Computed values

Calculations on AlCpI2 adsorbed on Al-terminated γ-TiAl(110) with rev-vdW-DF2 (remark: some starts fell apart, so it may be short-lived) yield a shortest bond from adsorbate Al to surface Ti of 2.68 Å, a shortest bond from adsorbate Al to surface Al of 2.75 Å, a shortest bond from adsorbate C to surface Al of 2.52 Å, a shortest bond from adsorbate I to surface Al of 2.86 Å, a longest C-C bond length within the adsorbate of 1.46 Å and a Al-C bond length within the adsorbate of 2.24 Å.

With optB88-vdW//r2SCAN+rVV10, we obtain for the reaction MoOF4 → MoF4* + O* at a full inhibitor layer of acetylacetone (enol) (bound by Hacac → C5H7O2* + ½ H2; 2.7 per nm²) on W (110), bare (supercell area of 1.48 nm²) (remark: not checked against measurements) a reaction energy (from the separated reactants to the adsorbed products) of -0.88 eV.

Calculations on Ru substituting for Nb at the (112) coherent twin boundary in Nb (niobium) (Im-3m, #229) (after in-plane rigid-body translation from the ideal configuration) with DFT (r2SCAN) (remark: not checked against measurements) yield a segregation energy (on the site nearest the fault plane, negative if bound) of 0.208 eV and a segregation energy (on the lowest site near the fault, negative if bound) of 0.095 eV.

Calculations on V_O near the orthorhombic Hf$_{0.5}$Zr$_{0.5}$O$_2$(100)/amorphous SiO$_2$ interface (distance to interface 2 = 2.1 Å, in a-SiO$_2$, Si coordination number 2) with hybrid DFT (HSE06) (remark: one site in one model; a metastable level; not converged with the cell's size; this method missed its lab check) yield a transition level above valence band of orthorhombic Hf0.5Zr0.5O2 (+2/+1) of 2.36 eV, a transition level below conduction band of orthorhombic Hf0.5Zr0.5O2 (+2/+1) of 3.20 eV, a transition level above valence band of amorphous SiO2 (+2/+1) of 2.87 eV and a transition level below conduction band of amorphous SiO2 (+2/+1) of 4.61 eV.

With HSE06 on r2SCAN+rVV10 geometries, we obtain for zinc blende AlN with Sc on 33.3% of the cation sites (stress-free, one quasi-random Al32Sc16N48 cell) (remark: not checked against measurements) a highest filled level relative to the wurtzite phase's (aligned at the anions) of -0.17 eV and a lowest empty level relative to the wurtzite phase's (aligned at the anions) of -0.88 eV.

With PBE0-D3(BJ)//ωB97X-D3(BJ), we obtain for the gas-phase reaction e + IrH$_2$F$_2$ → IrH$_2$F + F⁺ + 2e (remark: not checked against measurements) a thermochemical threshold energy at 0 K of 21.57 eV.

With r2SCAN+rVV10, we obtain for perovskite SrTiO3 ((110) film at -3% biaxial strain, space group Imm2, pseudocubic axes a ≤ b) (remark: not checked against measurements) a lattice constant a of 3.880 Å, a lattice constant b of 3.880 Å, a lattice constant c of 3.780 Å, a volume per formula unit of 56.84 Å³, a mean bond angle at the anions that join octahedra of 168.8 degrees and a largest deviation of a cell angle from 90° of 2.9 degrees.

With r2SCAN+rVV10, we obtain for one triplet O2 molecule in non-crystalline SiO$_2$ (in the ring of 8 Si and 8 O atoms forming one cell's bottleneck, centred 2.06 Å from the nearest atom of the undisturbed network, closest approach 2.56 Å (O to O)) (remark: not checked against measurements; a learned potential made the glass; the search can miss sites where the gas takes an electron or reacts) a barrier to permeation (highest point of the easiest path through the glass, relative to the free gas) of 0.61 eV, a barrier to diffusion (highest point of the easiest path through the glass, relative to the lowest site) of 0.94 eV and a zero-point correction to the barrier to permeation of 0.05 eV.

With B3LYP-D4/C-PCM, we obtain for the second transition state in the aqueous cleavage of the Si-C bond of Si(OH)3-C2H5 (a cluster model of a low-k film, as made or after a plasma) by F⁻ (3 further explicit waters, etchant at 1 mol/L, associative path; at this point: Si-C breaks and H transfer) a Si-C distance (bond to the leaving group) of 2.467 Å and a magnitude of the imaginary frequency of 1293 cm-1.

With ωB97M-V//ωB97X-D3(BJ), we obtain for the gas-phase dissociation Hf(NEt2)3⁻ → Hf(NEt2)2⁻ + NEt2 (remark: not checked against measurements; more diffuse functions might bind the anion more) a dissociation energy at 0 K of 3.86 eV.

With ωB97M-V//ωB97X-D3(BJ), we obtain for the splitting of MnH(CO)⁺ in vacuum into neutral MnH and the CO cation (remark: not checked against measurements; unsure, as CCSD(T) disagrees; a ground state's spin is unsure) a dissociation energy at 0 K of 8.19 eV.

Calculations on an isolated neutral Br–Zr atom pair (zirconium projectile, bromine target at rest, energies in the laboratory system, classical scattering by the repulsive branch of the lowest state identified) with scalar-relativistic r2SCAN (remark: not checked against measurements) yield a nuclear stopping cross section (at 214 eV) of 516 eV Å², a nuclear stopping cross section (at 643 eV) of 945 eV Å², a nuclear stopping cross section (at 2142 eV) of 1640 eV Å² and a nuclear stopping cross section (at 6425 eV) of 2610 eV Å².

Calculations on an Ir dopant on a Ga site in monoclinic gallium oxide (4i Wyckoff site, 6 O neighbours, mean distance 2.00 Å) with DD-RSH-CAM yield a lowest stable charge of 0.00 e.

With r2SCAN+rVV10, we obtain for the rock-salt phase of Al$_{0.67}$Sc$_{0.33}$N containing 12.5 at.% Ca (cation basis) with a compensating N-site vacancy fraction of 4.17% (fully relaxed, single Al$_{26}$Sc$_{16}$Ca$_6$N$_{46}$ SQS) (remark: not checked against measurements) a lattice constant a of 4.349 Å.

With CCSD(T)//ωB97X-D3(BJ), we obtain for the gas-phase dissociation tmeda → CH3NCH2CH2N(CH3)2 + CH3 (parent molecule: tetramethylethylenediamine) (remark: not checked against measurements) a bond dissociation energy at 0 K of 3.27 eV.

Calculations on a-SiO$_2$ with one OH per six Si and one extra La atom (q = +3 e, Fermi level in mid-gap, arithmetic mean over the global-minimum sites of the cells) with DD-PBE0 on r2SCAN geometries (remark: not checked against measurements; the glass is a bond-switching model) yield a solution energy (against a free La atom) of -6.87 eV.

Calculations on dissociative electron capture by gaseous BBrI$_2$ to give BBrI⁻ and atomic iodine with CCSD(T)//ωB97X-D3(BJ) (remark: not checked against measurements) yield a thermochemical threshold energy at 0 K of 1.43 eV.

Calculations on the ligand transfer F* + Al(CH3)3 → CH3* + AlF(CH3)2, which hands CH3 to a top Hf atom (originally bonded to 6 F) on non-crystalline HfF$_4$ (cell area 1.39 nm²) with RPBE//r2SCAN+rVV10 (remark: r2SCAN+rVV10 missed its lab check on barriers; a higher saddle may lie on the way; a lower path may exist; one site of one small amorphous model) yield an activation barrier (from the adsorbed state) of 0.06 eV, a transition-state energy (relative to the separated reactants) of -0.26 eV, a reverse barrier (from the adsorbed products) of 0.24 eV and an overall barrier (largest rise from any state to a later one, desorption included) of 0.64 eV.

With DFT (r2SCAN), we obtain for an O atom (bonded to 1 Ga and 2 Zn; 3.68 Å from the defect) at an O vacancy (charge 0; the missing O was bonded to 2 Ga and 1 Zn; nearest metals Ga at 2.1 Å, Ga at 2.4 Å, Zn at 2.6 Å, In at 3.6 Å and In at 3.6 Å) in low-density amorphous structure of InGaZnO$_4$ at 4.75 grams per cubic centimetre (remark: such values missed their lab check; a learned potential made the glass) a quadrupole coupling C_Q of ¹⁷O of 4.86 MHz and a field-gradient asymmetry η of 0.68.

With transition-state theory on rev-vdW-DF2//r2SCAN+rVV10, we obtain for bis(ethylcyclopentadienyl)ruthenium adsorbed on a full inhibitor layer of aniline (bound by aniline → C6H6N* + ½ H2; 5.4 per nm²) on bare Cu(111) (1.48 nm² cell, gas at 10 Pa) (remark: not checked against measurements; with estimated vibrations) a log10 of the equilibrium fractional coverage by the intact molecule, ignoring reactions (250 °C) of -11.1.

With PBE0-D3(BJ)//ωB97X-D3(BJ), we obtain for the gas-phase ion-pair formation e⁻ + InMe3(PH3) → InMe3⁻ + PH3⁺ + e⁻ (remark: not checked against measurements) a thermochemical threshold energy at 0 K of 9.81 eV.

Calculations on one H substituting for O in amorphous In-Ga-Zn oxide (In:Ga:Zn = 2:3:1) (Ga–H configuration (1.63 Å), 2.48 Å between H and the closest O, charge state q = -1) with DFT (r2SCAN) (remark: a learned potential made the glass; this method's wavenumbers just missed their lab check) yield a highest harmonic wavenumber of H of 1584 cm-1 and a Bader charge of H of -0.50 e.

With r2SCAN+rVV10//rev-vdW-DF2, we obtain for CF$_2$C(O)O_ads on ruthenium (0001) (remark: the same calculation in rev-vdW-DF2 missed its lab check) a formation energy (against H2O(g), CH4(g), HF(g) and H2(g)) of 3.41 eV.

Calculations on Se on O's site at the inversion domain boundary of the type IDB* on (10-10) in ZnO (P63mc) (charge 0) with PBEsol on r2SCAN geometries (remark: not checked against measurements) yield a segregation energy (on the site nearest the fault plane, negative if bound) of 0.047 eV and a segregation energy (on the lowest site near the fault, negative if bound) of -0.011 eV.